Calculated properties

crystal, space group, system, method, remark, result, measured
Hf2AlC, "Cmcm, No. 63", -, r2SCAN meta-GGA, -, density 10.32 g/cm3; cohesive energy 6.74 eV atom⁻¹; D(E_F) 0.281 per eV per atom, Hf2AlC (P63/mmc): density = 9.94 g/cm³ (theoretical density from lattice parameters)
BaCaSi, "P4/nmm, No. 129", -, r2SCAN meta-GGA, -, ion-clamped dielectric constant (r²SCAN) 15.45, -
Ba2HfO4, "I4/mmm, No. 139", -, r2SCAN meta-GGA, -, self-trapping energy of the hole polaron 0.45 eV; hole polaron level above the VBM 1.39 eV, -
Li2Mo3Se3S, "P1, No. 1", -, HSE06 hybrid DFT, -, calculated energy band gap 2.1 eV, -
Ni3IrAs3Se5, "P1, No. 1", "(100) face, slab: large", the study of adsorption in BEEF-vdW (on RPBE's structures), -, standard deviation of the hydrogen adsorption energy over the BEEF-vdW ensemble 0.08 eV; standard deviation of the sulfur adsorption energy over the BEEF-vdW ensemble 0.14 eV; BEEF-vdW ensemble standard deviation of E_ads(H) − E_ads(S) 0.16 eV, -
Hf2NSe2, "R-3m, No. 166", -, vdW-DF-cx, -, density 9.78 g/cm3; E_compound − E_competing phases 108 meV/atom; D(E_F) 0.29 per eV per atom, -
LiAuAl2, "Fm-3m, No. 225", (331) face, r2SCAN meta-GGA, perhaps lowered by a distortion, E_surf 0.6 J/m², -
K24Ir8O33, "Fmm2, No. 42", "neutral O-site vacancy (V_O), O-rich limit", r2SCAN meta-GGA, -, E_f 0.5 eV, -
Zr5Pb2B8, "R-3m, No. 166", -, r2SCAN meta-GGA, -, E_form -0.8 eV atom⁻¹, -
Zr5Sn6Se16, "Cm, No. 8", -, rev-vdW-DF2, -, area-averaged γ of the equilibrium crystal shape (ECS) 0.33 J/m²; fractional area of the dominant set of symmetry-equivalent faces on the Wulff polyhedron 54 %; degree of flatness of the equilibrium particle shape 2.45; particle elongation (Gibbs–Wulff construction) 1.05; formation energy E_f of 5 nm NPs -0.859 eV atom⁻¹, -
Ag2BeSiTe4, I-4, carriers: holes, "HSE06 with spin-orbit coupling where it matters, at 300 K", -, "m*_DOS,h (HSE06) 0.39 mₑ", -
LaYTeO6, "P321, No. 150", -, r2SCAN meta-GGA, -, E_form -2.8 eV atom⁻¹, -